Q: What does r2SCAN give for ordered In1.5Al0.5O3 (R-3)?
A: The highest LO frequency of the IR-active modes is 685 cm-1.

Q: What does r2SCAN with spin–orbit coupling give for holes in RhIn7GeO8 (F-43m) (remark: The undoped crystal's own electrons and holes change the coefficient by 10 μV/K or more up to 10¹⁹ per cm³ at 900 K, and the second set's often at heavier doping and lower temperature too. Those values hang on the gap, and on giving electrons and holes the same relaxation time. r2SCAN usually makes a gap too narrow. HSE06 gives these bands a gap of 1.66 eV; The holes are so heavy that they may hop rather than move in bands, which the calculation assumes)?
A: The S at carrier concentration 1e+18 cm⁻³ and T = 600 K is 876 μV/K, the S at carrier concentration 1e+19 cm⁻³ and T = 600 K is 678 μV/K, the S at carrier concentration 1e+20 cm⁻³ and T = 600 K is 480 μV/K and the S at carrier concentration 1e+21 cm⁻³ and T = 600 K is 278 μV/K.